First-principles data

Within PBEsol on r²SCAN+rVV10 geometries, rock-salt MgO with 1 B on Mg sites and 1 N on O sites in a 16-formula-unit supercell (lowest-energy configuration found, zero stress, space group Cm, pseudocubic axes with a ≤ b ≤ c) (remark: not checked against measurements) is found to have a site-averaged aa component of the Mg Born effective charge tensor of 1.97 e, an average Born dynamical charge of Mg along b of 1.97 e, an avg. Mg Born effective charge (BEC, cc component) of 1.97 e, a site-averaged aa component of the B Born effective charge tensor of 2.31 e, an average Born dynamical charge of B along b of 2.03 e and an avg. B Born effective charge (BEC, cc component) of 2.03 e.